First-principles data

Q: What does DFT-LDA give for BiNbC2 [R3m]?
A: The calculated smallest direct gap is 1.061 eV.

Q: What does HSE06@PBE give for GeSi2N4 [Cc] (-0.8% uniaxial deformation along [100])?
A: The calculated smallest direct gap is 4.861 eV.

Q: What does PBEsol+D3(BJ) give for ordered Si0.5Ge0.5O2 [P21/c] (biaxial ε_∥ = +2.25%, (001) plane)?
A: The calculated smallest direct gap is 2.785 eV.

Q: What does r²SCANh give for InGaTe2 [P-6m2] (+1.6% biaxial strain in the (0001) plane)?
A: The calculated smallest direct gap is 0.828 eV.

Task: estimate the GW (G₀W₀@PBE) result for RbCl [Pm-3m].
Answer: calculated smallest direct gap 7.618 eV
When RbCl (rocksalt, Fm-3m) is measured, the band gap is 8.2 eV (80 K, direct, Γ15(3/2)-Γ1 interband threshold, optical absorption).

Q: What does rev-vdW-DF2 give for Al2NP [P-6m2]?
A: The calculated smallest direct gap is 0.870 eV.

Task: estimate the WC result for LaI3 [P63/m].
Answer: calculated smallest direct gap 2.149 eV

Task: estimate the HSE06@PBE result for ordered WS1.75Se0.25 [Pm] (biaxial ε_∥ = -1.6%, (001) plane).
Answer: calculated smallest direct gap 1.735 eV